crystal	space group	method	density of states within about 0.4 eV of the Fermi level [states/eV per atom]
Al3Cu8Ru	P3m1	HSEsol	0.299